Formula	Symmetry	System	Method	Remark	Cleavage energy [J/m²]
GaAlSe3	Cmc21	sheet, 2 layers	rVV10	-	0.36
W2STe3	Pm	sheet, 2 ML	r²SCAN+D3(BJ)	-	0.43
Zr2SSe2Te	Cm	sheet, 1 layer	r²SCAN+D3(BJ)	-	0.33
Bi2PoSe2	R3m	sheet, 2 ML	vdW-DF-C09	-	0.59
aluminum selenide	P3m1	sheet, 2 ML	r²SCAN+rVV10	-	0.46
Nb3VTe8	R-3m	sheet, 1L	rVV10	not the ground state	0.45
Mo2S3Te	C2/m	sheet, 2 ML	r²SCAN+D3(BJ)	-	0.46
Mn2CoO6	P-31m	sheet, 2 ML	r²SCAN+D3(BJ)	-	0.31
AuPS2	Pm	sheet, 2 ML	r²SCAN+D3(BJ)	-	0.39
Cu2MoSe4	P-42m	sheet, 1L	rev-vdW-DF2	-	0.29
WSTe	Pm	sheet, 2 layers	r²SCAN+D3(BJ)	-	0.47
Ti2SbTe2	R-3m	sheet, 2 ML	r²SCAN+D3(BJ)	-	0.49
CaZnAsCl	R-3m	sheet, 2 ML	LDA	-	0.25
SnPt3S8	P2/m	sheet, 2 ML	r²SCAN+D3(BJ)	-	0.39
Mg2Al2Se3Te2	P-3m1	sheet, 1L	MACE-MPA-0+D3(BJ) (machine-learned potential)	-	0.25
PdSe6I2	P-1	sheet, 4 ML	rVV10	-	0.49
YFBr2	Immm	sheet, 1L	MACE-MPA-0+D3(BJ) (machine-learned potential)	-	0.24
Cr2Te2BrI	Pmm2	sheet, 2 ML	r²SCAN+D3(BJ)	-	0.31
HfSn2PtSe8	Cm	sheet, 1 layer	PET-OMAD-S+D3(BJ) (machine-learned potential)	-	0.62
SbTeCl	P3m1	sheet, 2 ML	rVV10	-	0.48
CrGa2S4	P-3m1	sheet, 1 layer	LDA	-	0.15
CdCl2	R-3m	sheet, 5 layers	rev-vdW-DF2	-	0.20
CoSeS	P3m1	sheet, 1 layer	r²SCAN+rVV10	-	0.60
Nb2WMo2S10	Cm	sheet, 1 layer	rVV10	-	0.49